## La2NiO4 (I4/mmm), +2% (001) biaxial strain
revTPSS results
net moment: 0.2 μB/atom

## Ag2Cu2CrTe4 (C2/m)
hybrid DFT (HSE06) results
net moment: 0.3 μB/atom

## TiIrCo4 (F-43m), +1.2% strain applied along the [001] axis
MS-B86bl results
remark: doubtful
net moment: 1.0 μB/atom

## FeCoPt2Ni2 (P-6m2), under 6 GPa
MS-PBEl results
net moment: 1.2 μB/atom

## VSn3S7Se (P3m1)
hybrid DFT (HSE06) results
net moment: 0.1 μB/atom

## Ti3Cu4 (I4/mmm)
DFT (r2SCAN) results
net moment: 0.1 μB/atom

## Ti3Co2Cu2 (I4/mmm), under 12 GPa
WC results
net moment: 0.0 μB/atom

## Tl2CuNiCl6 (P-3m1)
TM results
net moment: 0.3 μB/atom